At the r2SCAN-D4/SMD//B3LYP-D4 level, the aqueous cleavage of the Si-O bond of Si(OSiH3)(OH)F-OSiH3 (a cluster model of SiO2) by HF with H3O⁺ (3 further explicit waters, etchant at 1 mol/L, its parts already together, associative path) (remark: this method missed its lab check) shows a Gibbs energy barrier at 25 °C (largest rise from the reactants or any minimum reached first) of 52.4 kJ/mol and a log10 of the Eyring rate per bond in s⁻¹ (25 °C, 1 mol/L of preassociated etchant) of 3.6.
According to DFT-r2SCAN, the vacancy-Au pair ($\mathrm{V_{Ni}}$–$\mathrm{Au_{Ni}}$) in MnP-type nickel monosilicide (in the lowest form on its migration path) (remark: a rival form or path lies close; not checked against measurements) has a lowest principal value of the elastic dipole (positive if it expands the crystal) of 7.0 eV, a middle principal value of the elastic dipole (positive if it expands the crystal) of 7.1 eV and a highest principal value of the elastic dipole (positive if it expands the crystal) of 7.2 eV.
According to HSE06 on r2SCAN geometries, an O atom (neighbours Ga at 1.84 Å (which has 4 O), Ga at 1.89 Å (3 O), Zn at 2.02 Å (4 O); 2.66 Å from the defect) at an O vacancy (charge +1; the missing O was bonded to 1 In and 2 Ga; nearest metals Ga at 1.6 Å, Ga at 2.8 Å, In at 2.8 Å, In at 2.9 Å and Zn at 3.2 Å) in amorphous indium gallium zinc oxide with an atomic ratio of In:Ga:Zn = 1:2:1 (remark: not checked against measurements; a learned potential made the glass; this form is never the stable one in HSE06) has an isotropic ¹⁷O hyperfine coupling of -68.0 MHz, a principal ¹⁷O hyperfine value (smallest in size) of -55.4 MHz, a principal ¹⁷O hyperfine value (middle in size) of -56.0 MHz and a principal ¹⁷O hyperfine value (largest in size) of -92.5 MHz.
According to r2SCAN+rVV10, one Hf atom on free-standing pristine monolayer 1T-PtSe2 (where it lands, in a periodic sheet of 48 atoms) has a highest filled level relative to the vacuum (on the atom's side) of -5.49 eV and a lowest empty level relative to the vacuum (on the atom's side) of -4.54 eV.
At the DFT-HSE06 level, interstitial N ($\mathrm{N_{i}}$) in monoclinic HZO (#7) (an ordered alloy, in its lowest form at each charge) (remark: the same atoms are lower as another defect; not checked against measurements) shows a relaxation volume (charge -3, Fermi level at the valence band top) of 12.3 Å³, a relaxation volume (charge -3, Fermi level at the conduction band bottom) of 7.1 Å³, a slope of the formation energy with tensile biaxial strain in the (001) plane (charge -3, Fermi level at the valence band top) of -105 meV/% and a slope of the formation energy with tensile strain under uniaxial stress along [100] (charge -3, Fermi level at the valence band top) of 14 meV/%.
According to PBEsol (partly with r2SCAN force constants) + T-matrix and Boltzmann transport, Bi at the Si position ($\mathrm{Bi_{Si}}$) in 4H-silicon carbide (#186) (4H polytype, hexagonal (h) Si site, charge +1, no free-carrier scattering, 1e20 defects/cm³) (remark: the same calculation in r2SCAN missed its lab check on dopants that give free carriers; the defect's scattering is probably a little low; from a small supercell, whose images affect the defect strongly) has a lattice thermal conductivity at 300 K (perpendicular to c) of 133 W/(m K) and a lattice thermal conductivity at 300 K (along c) of 117 W/(m K).
At the ωB97M(2)//PBE0-D3(BJ) level, the gas-phase reaction TaI5 → TaI4 + I shows a bond dissociation enthalpy at 298 K of 187.3 kJ/mol.
At the rev-vdW-DF2 level, the band of the O-H stretch of hydrogen-bonded OH2 bonded to Ga (the 3rd highest in wavenumber of 5 such; one mode per cell) on GaN(0001) with Ga on-top site coverages θ(OH) = 0.75 and θ(H$_{2}$O) = 0.25 (1.0 nm² cell) (remark: not checked against measurements; the slab has an unscreened polarization field) shows an infrared intensity (per cell, field normal to the surface) of 2.1 km/mol.
At the rev-vdW-DF2 level, Ru(CH2CHCHCH2)(PhEt) adsorbed on Ru(0001) precovered with 1.3 PhEt per nm² (1.59 nm² cell, PhEt: ethylbenzene) (remark: this method missed its lab check on clean surfaces) shows an adsorption energy (negative if bound) of -2.61 eV and a change in adsorption energy from the clean surface (positive if weaker) of 0.78 eV.
According to r2SCAN molecular dynamics, one impact of a neutral 35 eV Ar atom on free sheet of graphene (incident along the normal, aimed at a point 0.1 Å from the middle of the widest gap between the top atoms, on a line that passes 1.32 Å from C at the top and 1.36 Å from C at the top, slab at 0 K) (remark: not checked against measurements; one trajectory, not a mean) has a number of the slab's bonds left broken of 0.00.
According to PBEsol on rescaled r2SCAN geometries, a freestanding 2.23-nm-thick (110)-oriented thin film of cubic nickel monoaluminide (#221) (11 atomic layers, 300 K, current along [001]) (remark: not checked against measurements) has a ballistic conductance per width of 27.5 G₀/nm, a ballistic conductance per cross-sectional area of 0.958 ×10¹⁵ S/m², a ratio to the bulk's ballistic conductance per area of 0.963 and a ratio to the bulk's conductivity (at the same constant relaxation time) of 0.823.
According to LAK + Boltzmann transport with a constant relaxation time, ScPdSi (Pnma) (r2SCAN structure, axes b < a < c) (remark: the same calculation in r2SCAN missed its lab check on Hall coefficients for a constant mean free path; so anisotropic that a polycrystal's value can lie far from the mean) has an ordinary weak-field Hall coefficient at 295 K (negative if electron-like) (field along a) of 5.16 ×10⁻¹⁰ m³/C, an ordinary weak-field Hall coefficient at 295 K (negative if electron-like) (field along b) of 2.88 ×10⁻¹⁰ m³/C, an ordinary weak-field Hall coefficient at 295 K (negative if electron-like) (field along c) of 4.49 ×10⁻¹⁰ m³/C and an ordinary weak-field Hall coefficient at 295 K (negative if electron-like) (averaged over directions) of 4.17 ×10⁻¹⁰ m³/C.
At the LAK on r2SCAN geometries level, an O atom (bonded to 1 In and 3 Ga at 1.94 to 2.23 Å) in amorphous indium gallium zinc oxide with an atomic ratio of In:Ga:Zn = 1:3:2 (defect-free, quenched sample 3) (remark: such values missed their lab check; a learned potential made the glass; the sign means little, as η is near 1) shows a quadrupole coupling C_Q of ¹⁷O of -1.79 MHz.
At the transition-state theory on optB88-vdW//r2SCAN+rVV10 level, tricarbonyl(trimethylenemethane)ruthenium adsorbed on a full inhibitor layer of (dimethylamino)trimethylsilane (bound by SiMe3(NMe2) → SiC5H14N* + ½ H2; 2.0 per nm²), less one molecule per cell, on bare Co(0001) slab (1.47 nm² cell, gas at 10 Pa) (remark: not checked against measurements; with estimated vibrations) shows a log10 of the equilibrium fractional coverage by the intact molecule, ignoring reactions (250 °C) of 0.0.
At the detailed balance with unit sticking on optB88-vdW//rev-vdW-DF2 level, SiCl$_{2}$(ads) on Mo$_{5}$Si$_{3}$(110) with Si termination (remark: the same calculation in rev-vdW-DF2 missed its lab check on binding energies) shows a log10 of the desorption rate constant in s⁻¹ (200 °C) of -9.4, a log10 of the desorption rate constant in s⁻¹ (300 °C) of -4.9 and a log10 of the desorption rate constant in s⁻¹ (400 °C) of -1.7.
At the HSE06 on r2SCAN+rVV10 geometries level, layered hexagonal ZnO alloyed with Sr (33.3% of the cation sublattice), flat layers imposed (stress-free, one quasi-random Zn32Sr16O48 cell) (remark: this method missed its lab check) shows a calculated band gap (counting any defect levels) of 3.00 eV.
At the r2SCAN+rVV10 level, the reaction PH2* → PH* + H* (decomposition of an adsorbed fragment; the group's H moves to a surface As atom that is three or more bonds from its site, and its P atom bonds to a surface Ga atom that is two bonds from its site) at a threefold atom at the trench's edge and the dimer atom that it bears (Ga-PH2 and As-H) on otherwise clean GaAs(001)-β2(2×4) surface (2.55 nm² cell) shows a H-As distance at the transition state (a bond that the reaction forms) of 1.66 Å, a P-Ga distance at the transition state (a bond that the reaction forms) of 2.47 Å, a P-H distance at the transition state (a bond that the reaction breaks) of 1.95 Å and a lower bound on the transition state's imaginary frequency of 512 cm-1.
At the RPBE on r2SCAN+rVV10 geometries level, Ni/1H-MoS$_{2}$ free-standing monolayer with one S2 double vacancy, both S atoms of a column removed (one Ni atom) (remark: not checked against measurements; the top is a crossing of two electronic states; assumes that the spin changes freely) shows a barrier to pass through the sheet from where it lands of 2.50 eV.
According to ωB97M-V//ωB97X-D3(BJ), Br atom elimination from RuOBr$_{3}$ upon gas-phase electron capture to leave the RuOBr$_{2}$⁻ anion (remark: not checked against measurements) has a thermochemical threshold energy at 0 K of -1.52 eV.
According to LDA on r2SCAN+rVV10 geometries, a slab model of the orthorhombic Pca21 HfO$_{2}$ (010) surface (free-standing, 6 cation layers) (polar axis c, bare) (remark: not checked against measurements) has a surface energy (mean of both faces) of 2.13 J/m2, an energy relative to the bulk monoclinic (P21/c) phase of 632.1 meV per cation, an energy of the crystal that it was cut from relative to the bulk monoclinic (P21/c) phase of 48.6 meV per cation and a magnitude of the difference between its faces' vacuum levels of 0.00 eV.
According to PBE0-D3(BJ)//ωB97X-D3(BJ), the gas-phase dissociative ionization e⁻ + SnMeF2 → SnF2⁺ + CH3 + 2 e⁻ (remark: not checked against measurements) has a thermochemical threshold energy at 0 K of 11.76 eV.
At the rev-vdW-DF2 level, the ligand-elimination step Mo(OH)* + H* → Mo* + H$_{2}$O* on Mo(110) (remark: this method missed its lab check; the saddle is only one stage's, and another may be higher; DFT didn't follow the whole path) shows an activation barrier from the separately adsorbed reactants of 1.42 eV.
At the DLPNO-CCSD(T)/CBS//B3LYP-D4 plus ωB97M-V/SMD solvation level, the aqueous cleavage of the Si-Sn bond of SiH3-SnH3 (a cluster model of SiGeSn) by F⁻ (3 further explicit waters, etchant at 1 mol/L, associative path) (remark: this method missed its lab check) shows a Gibbs energy of the reactant complex relative to the separated reactants (25 °C) of 32.6 kJ/mol, a Gibbs energy of the first transition state relative to the separated reactants (Si-F forms, 25 °C) of 63.0 kJ/mol, a Gibbs energy of the first intermediate relative to the separated reactants (adduct, 25 °C) of 30.8 kJ/mol, a Gibbs energy of the second intermediate relative to the separated reactants (with the bond broken and a new group on the center, 25 °C) of 32.2 kJ/mol, a Gibbs energy of the third intermediate relative to the separated reactants (with the bond broken and a new group on the center, 25 °C) of 29.2 kJ/mol and a Gibbs energy of the fourth transition state relative to the separated reactants (H transfer, 25 °C) of 68.7 kJ/mol.
According to CCSD(T)//ωB97X-D3(BJ), the gas-phase dissociative ionization e⁻ + SeCl(OiPr) → SeCl⁺ + OiPr + 2 e⁻ (remark: not checked against measurements) has a thermochemical threshold energy at 0 K of 11.83 eV.